With r2SCAN with half a core hole, we obtain for an O atom (neighbours Zn at 1.86 Å (which has 3 O), Zn at 1.95 Å (4 O), Zn at 2.14 Å (4 O), In at 2.17 Å (5 O); 2.46 Å from the defect) at an O vacancy (charge +2; the missing O was bonded to 1 In and 3 Zn; nearest metals Zn at 2.0 Å, Zn at 2.2 Å, Zn at 2.5 Å, In at 2.6 Å and In at 3.3 Å) in amorphous In-Zn mixed oxide with a molar In-to-Zn ratio of 1:5 (remark: such values missed their lab check; a learned potential made the glass) a shift of the onset of the O K-edge absorption (relative to the same atom without the defect) of -0.62 eV and a shift of the centroid of the O K-edge absorption (relative to the same atom without the defect) of -0.32 eV.
With LAK with a full core hole on r2SCAN geometries, we obtain for an O atom (neighbours In at 2.04 Å (which has 5 O), In at 2.07 Å (5 O), In at 2.10 Å (5 O); 2.58 Å from the defect) at an O vacancy (charge +2; the missing O was bonded to 3 In and 1 Ga; nearest metals In at 2.4 Å, In at 2.5 Å, Ga at 2.7 Å, In at 2.7 Å and Ga at 3.2 Å) in amorphous In-Ga mixed oxide with a molar In-to-Ga ratio of 1:1 (remark: such values missed their lab check; a learned potential made the glass; the structure isn't a minimum in HSE06) a shift of the onset of the O K-edge absorption (relative to the same atom without the defect) of -0.51 eV and a shift of the centroid of the O K-edge absorption (relative to the same atom without the defect) of -0.17 eV.
With LAK with a full core hole on r2SCAN geometries, we obtain for an O atom (neighbours In at 2.04 Å (which has 5 O), In at 2.07 Å (4 O), In at 2.25 Å (4 O); 3.54 Å from the defect) at an O vacancy (charge 0; the missing O was bonded to 2 In and 1 Ga; nearest metals In at 1.8 Å, In at 2.3 Å, Ga at 2.6 Å, Ga at 3.0 Å and Ga at 3.3 Å) in amorphous In-Ga-Zn oxide (In:Ga:Zn = 3:2:1) (remark: such values missed their lab check; a learned potential made the glass; it may ionize in a larger cell) a shift of the onset of the O K-edge absorption (relative to the same atom without the defect) of -1.05 eV and a shift of the centroid of the O K-edge absorption (relative to the same atom without the defect) of -0.04 eV.
Calculations on an O atom (of a hydroxyl; neighbours In at 2.20 Å (which has 5 O), Zn at 2.27 Å (4 O), In at 2.49 Å (6 O); H at 0.977 Å; 0.98 Å from the defect) at interstitial H (charge +1; as a hydroxyl; nearest metals Zn at 2.6 Å, In at 2.6 Å, In at 2.6 Å, Zn at 3.0 Å and Ga at 3.0 Å) in amorphous InGaZnO_x (In/Ga/Zn molar ratio 2/1/1) with r2SCAN with half a core hole (remark: such values missed their lab check; a learned potential made the glass) yield a shift of the onset of the O K-edge absorption (relative to the same atom without the defect) of 1.87 eV and a shift of the centroid of the O K-edge absorption (relative to the same atom without the defect) of 1.29 eV.
Calculations on an O atom (of a hydroxyl; neighbours Ga at 1.87 Å (which has 4 O), In at 2.19 Å (6 O), In at 2.60 Å (5 O); H at 0.993 Å; 0.99 Å from the defect) at interstitial H (charge +1; as a hydroxyl; nearest metals Ga at 2.3 Å, Ga at 2.6 Å, In at 2.7 Å, Ga at 2.9 Å and Ga at 3.1 Å) in InGaZnO$_{4}$ (amorphous, low density, 4.75 g/cm³) with LAK with a full core hole on r2SCAN geometries (remark: such values missed their lab check; a learned potential made the glass; includes a lasting rearrangement of the glass) yield a shift of the onset of the O K-edge absorption (relative to the same atom without the defect) of 1.64 eV and a shift of the centroid of the O K-edge absorption (relative to the same atom without the defect) of 1.11 eV.
Calculations on an O atom (neighbours In at 2.06 Å (which has 5 O), In at 2.10 Å (5 O), In at 2.17 Å (5 O); 2.54 Å from the defect) at an O vacancy (charge 0; the missing O was bonded to 3 In and 1 Ga; nearest metals Ga at 1.5 Å, In at 2.2 Å, In at 2.2 Å, In at 2.8 Å and In at 3.6 Å) in amorphous InGaZnO_x (In/Ga/Zn molar ratio 10/1/1) with r2SCAN with half a core hole (remark: such values missed their lab check; a learned potential made the glass; the structure isn't a minimum in HSE06; includes a lasting rearrangement of the glass) yield a shift of the onset of the O K-edge absorption (relative to the same atom without the defect) of -0.05 eV and a shift of the centroid of the O K-edge absorption (relative to the same atom without the defect) of -0.34 eV.
Calculations on an O atom (neighbours Ga at 1.93 Å (which has 4 O), In at 2.22 Å (6 O), Zn at 2.22 Å (4 O), In at 2.34 Å (6 O); 3.91 Å from the defect) at an O vacancy (charge +2; the missing O was bonded to 1 In and 2 Ga; nearest metals In at 1.9 Å, Ga at 2.5 Å, Ga at 2.6 Å, Ga at 3.0 Å and Ga at 3.3 Å) in amorphous InGaZnO_x (In/Ga/Zn molar ratio 2/3/1) with r2SCAN with half a core hole (remark: such values missed their lab check; a learned potential made the glass) yield a shift of the onset of the O K-edge absorption (relative to the same atom without the defect) of 0.90 eV and a shift of the centroid of the O K-edge absorption (relative to the same atom without the defect) of -0.31 eV.
With LAK with a full core hole on r2SCAN geometries, we obtain for an O atom (of a hydroxyl; neighbours Zn at 1.97 Å (which has 4 O), Zn at 2.04 Å (4 O), Zn at 2.12 Å (5 O); H at 0.987 Å; 0.99 Å from the defect) at interstitial H (charge +1; as a hydroxyl; nearest metals Zn at 2.4 Å, Zn at 2.4 Å, Zn at 2.5 Å, Zn at 2.5 Å and Zn at 2.7 Å) in amorphous Ga-Zn mixed oxide with a molar Ga-to-Zn ratio of 1:5 (remark: such values missed their lab check; a learned potential made the glass) a shift of the onset of the O K-edge absorption (relative to the same atom without the defect) of 1.87 eV and a shift of the centroid of the O K-edge absorption (relative to the same atom without the defect) of 0.68 eV.
Calculations on an O atom (neighbours In at 2.09 Å (which has 6 O), In at 2.11 Å (6 O), In at 2.19 Å (5 O); 3.45 Å from the defect) at an O vacancy (charge 0; the missing O was bonded to 4 In; nearest metals In at 2.1 Å, In at 2.2 Å, In at 2.6 Å, In at 2.7 Å and Zn at 3.3 Å) in amorphous In-Zn mixed oxide with a molar In-to-Zn ratio of 5:1 with r2SCAN with a full core hole (remark: such values missed their lab check; a learned potential made the glass; the structure isn't a minimum in HSE06) yield a shift of the onset of the O K-edge absorption (relative to the same atom without the defect) of -0.30 eV and a shift of the centroid of the O K-edge absorption (relative to the same atom without the defect) of 0.33 eV.
With r2SCAN with half a core hole, we obtain for an O atom (neighbours Ga at 1.92 Å (which has 5 O), Zn at 1.98 Å (5 O), Zn at 1.98 Å (4 O), Ga at 2.14 Å (4 O); 2.7 Å from the defect) at an O vacancy (charge 0; the missing O was bonded to 1 In, 1 Ga and 2 Zn; nearest metals Ga at 1.7 Å, In at 1.9 Å, Zn at 2.0 Å, Zn at 2.6 Å and Ga at 2.8 Å) in amorphous In-Ga-Zn oxide (In:Ga:Zn = 2:1:3) (remark: such values missed their lab check; a learned potential made the glass; it may ionize in a larger cell) a shift of the onset of the O K-edge absorption (relative to the same atom without the defect) of -0.04 eV and a shift of the centroid of the O K-edge absorption (relative to the same atom without the defect) of 0.03 eV.
Calculations on an O atom (neighbours Ga at 1.84 Å (which has 3 O), Ga at 1.86 Å (4 O), Zn at 1.87 Å (4 O); 2.96 Å from the defect) at an O vacancy (charge 0; the missing O was bonded to 3 Ga; nearest metals Ga at 1.5 Å, Ga at 1.6 Å, Ga at 2.2 Å, Ga at 3.4 Å and Ga at 3.7 Å) in amorphous Ga-Zn mixed oxide with a molar Ga-to-Zn ratio of 5:1 with r2SCAN with a full core hole (remark: such values missed their lab check; a learned potential made the glass) yield a shift of the onset of the O K-edge absorption (relative to the same atom without the defect) of -0.12 eV and a shift of the centroid of the O K-edge absorption (relative to the same atom without the defect) of -0.17 eV.
Calculations on an O atom (neighbours Ga at 1.87 Å (which has 4 O), Ga at 1.87 Å (4 O), Zn at 1.92 Å (4 O); 3.9 Å from the defect) at an O vacancy (charge 0; the missing O was bonded to 3 Ga; nearest metals Ga at 1.4 Å, Ga at 2.2 Å, Ga at 2.8 Å, Zn at 3.3 Å and Ga at 3.3 Å) in amorphous Ga-Zn mixed oxide with a molar Ga-to-Zn ratio of 2:1 with r2SCAN with a full core hole (remark: such values missed their lab check; a learned potential made the glass) yield a shift of the onset of the O K-edge absorption (relative to the same atom without the defect) of 0.50 eV and a shift of the centroid of the O K-edge absorption (relative to the same atom without the defect) of 0.01 eV.